## α-cristobalite SiO2(101) with 4.9 single silanols per nm², band of the Hf-S stretch of SH bonded to Hf (mixed with the torsion of SH bonded to Hf; one mode per cell) at the reacting site after the step O-HfI3* + H2S → O-HfI2(SH)* + HI (earlier: HfI4 binds at O-H and loses I as HI), 1.6 nm² cell
r2SCAN+rVV10 results
remark: the product may have lower forms
average length of the stretching bonds: 2.467 Å
Cartesian force constant of the bonded pair projected onto the bond axis: 9.9 eV/Å²

## amorphous InGaZnO₄ surface model (OH coverage = 6.9 nm⁻²), band of the Ga-O stretch of O bonded to Ga and Si (mixed with the symmetric Si-O stretch of O bonded to Ga and Si; the lower in wavenumber of 2 such; one mode per cell) at the reacting site after the step O-H* + O-SiMe2(NMe2)* → (O)2SiMe2* + HNMe2 (earlier: SiMe2(NMe2)2 binds at O-H and loses NMe2 as HNMe2), 1.2 nm² per periodic cell
r2SCAN+rVV10 results
remark: one small patch, and a learned potential made the glass; the product may have lower forms
average length of the stretching bonds: 1.808 Å
Cartesian force constant of the bonded pair projected onto the bond axis: 16.4 eV/Å²
participation of the named motion in the band: 60 %

## Mo(110) with no preadsorbed species, band of the symmetric Mo-C stretch of CH bonded to two C and Mo (mixed with the symmetric Mo-C stretch of CH bonded to two C and two Mo; one mode per cell) at the reacting site after the step C5H5* → C5H4* + H* (earlier: Cp is adsorbed alone), 1.1 nm² per periodic cell
r2SCAN+rVV10 results
remark: the product may have lower forms
average length of the stretching bonds: 2.323 Å
Cartesian force constant of the bonded pair projected onto the bond axis: 4.7 eV/Å²
participation of the named motion in the band: 52 %

## Ru(0001) with no preadsorbed species, band of the C-H stretch of CH bonded to two C (one mode per cell) at the reacting site before the step C5H5* + H* → CpH (earlier: CpH dissociates at a bond to H), 1.0 nm² per periodic cell
PBEsol results
average length of the stretching bonds: 1.111 Å

## Rh(111) with no preadsorbed species, band of the symmetric Hf-Cl stretch of Cl bonded to Hf and Rh (one mode per cell) at the reacting site after the step HfCl4 → HfCl3* + Cl*, 1.0 nm² per periodic cell
rev-vdW-DF2 results
remark: the product may have lower forms
average length of the stretching bonds: 2.410 Å

## AlN(10-10), with one OH on each top Al and one H on each top N, band of the Al-O stretch of OH bonded to Al (mixed with the bend of OH bonded to Al; motion of the slab's own bonds; 4 modes per cell) at the reacting site before the step O-H* + HfCl4 → O-HfCl3* + HCl, 0.9 nm² cell
r2SCAN+rVV10 results
average length of the stretching bonds: 1.735 Å
Cartesian force constant of the bonded pair projected onto the bond axis: 19.3 eV/Å²
participation of the named motion in the band: 70 %

## aminated monoclinic HfO₂(001) bearing 3.8 μ-NH₂ and 3.8 μ-OH per nm², band of the antisymmetric N-H stretch of NH2 bonded to two Hf (2 modes per cell) at the reacting site before the step N-H* + MoO2Cl2 → N-MoO2Cl* + HCl, 1.1 nm² per periodic cell
PBEsol results
average length of the stretching bonds: 1.024 Å

## H–Si(100)(2×1) with one Si–H bond per dimer atom, band of the C-C stretch of CH bonded to two C (mixed with the bend of CH bonded to two C; the 3rd highest in wavenumber of 4 such; one mode per cell) at the reacting site after the step Si-H* + SiPh(OMe)3 → Si-SiPh(OMe)2* + MeOH, 1.2 nm² per periodic cell
PBEsol results
remark: the product may have lower forms
average length of the stretching bonds: 1.401 Å

## β-phase Si₃N₄ (0001) surface with areal densities of 6.0 NH₂/nm² and 6.0 NH/nm², band of the symmetric N-H stretch of weakly hydrogen-bonded NH2 bonded to Si (3 modes per cell) at the reacting site before the step N-H* + RuCp2 → N-Ru(C5H5)* + CpH, 1.5 nm² per periodic cell
rev-vdW-DF2 results
average length of the stretching bonds: 1.021 Å

## bare W(110), band of the W-C stretch of CH bonded to two C and W (mixed with the symmetric W-C stretch of CH bonded to two C and two W; C-C stretch of CH bonded to two C and W; the lower in wavenumber of 2 such; one mode per cell) at the reacting site after the step RuCp2 → Ru(C5H5)* + C5H5*, 1.1 nm² cell
PBEsol results
remark: the product may have lower forms
average length of the stretching bonds: 2.132 Å

## Ir(111) with no preadsorbed species, band of the antisymmetric N-C stretch of CH3 bonded to N (mixed with the rock of CH3 bonded to N; the higher in wavenumber of 2 such; 3 modes per cell) at the reacting site after the step Hf(NMe2)4 → Hf(NMe2)3* + NMe2*, 1.0 nm² per periodic cell
rev-vdW-DF2 results
remark: the product may have lower forms
average length of the stretching bonds: 1.462 Å

## hydroxylated α-Al₂O₃(0001) slab bearing 15.3 bridging OH per square nanometer of surface, band of the C-C stretch of CH3 bonded to C (mixed with the bend of OH bonded to two Al; twist of CH2 bonded to C and Ru; the higher in wavenumber of 2 such; one mode per cell) at the reacting site after the step Ru(dmbd)(CO)3 → Ru(dmbd)(CO)2* + CO (dmbd = 2,3-dimethylbutadiene), 1.4 nm² per periodic cell
rev-vdW-DF2 results
remark: the product may have lower forms
average length of the stretching bonds: 1.504 Å